gaseous c-C4H2F4⁻, doublet, anion of: 3,3,4,4-tetrafluorocyclobutene
functional: ωB97X-D3(BJ)
shortest C-C bond length: 1.454 Å
longest C-C bond length: 1.556 Å
C-H bond length: 1.085 Å
C-F bond length: 1.397 Å